Computed values

With r2SCAN+rVV10, we obtain for MgSb2F12 [C2] an elastic constant (C11) of 60.2 GPa, an elastic constant (C12) of 12.9 GPa, an elastic constant (C13) of 13.3 GPa, an elastic constant (C22) of 59.9 GPa, an elastic constant (C23) of 11.2 GPa and an elastic constant (C33) of 56.1 GPa.

Calculations on Y2AgO4 [I4/mmm] with r²SCAN yield an elastic constant (C11) of 348 GPa, an elastic constant (C12) of 161 GPa, an elastic constant (C13) of 39.9 GPa, an elastic constant (C33) of 228 GPa, an elastic constant (C44) of 4.6 GPa and an elastic constant (C66) of 123 GPa.

With r²SCAN, we obtain for CaGeF4 [Amm2] an elastic constant (C44) of 24.2 GPa, an elastic constant (C55) of 24.3 GPa and an elastic constant (C66) of 22.0 GPa.

Calculations on magnesium tin nitride [Pna21] with r²SCAN yield an elastic constant (C11) of 235 GPa, an elastic constant (C12) of 99.9 GPa, an elastic constant (C13) of 79.7 GPa, an elastic constant (C22) of 221 GPa, an elastic constant (C23) of 80.8 GPa and an elastic constant (C33) of 220 GPa.